{"formula": "Hf2Ru2SiGe", "sg": "P-6m2", "case": "1 + 1 superlattice", "xc": "DFT-PBEsol", "formation enthalpy [eV atom⁻¹]": -0.65}
{"formula": "rhombohedral Hg2Cd2S2TeSe", "sg": "R3m, no. 160", "case": "2/2 superlattice", "xc": "DFT (r2SCAN)", "formation enthalpy [eV atom⁻¹]": -0.43}
{"formula": "rhombohedral Zr4CuZnGa2", "sg": "R-3m, no. 166", "xc": "DFT (LDA)", "remark": "doubtful: it includes the strain energy of another functional's geometry", "formation enthalpy [eV atom⁻¹]": -0.37}
{"formula": "In4SeS", "sg": "Amm2", "xc": "DFT-PBEsol", "calculated energy gap [eV]": 0.00}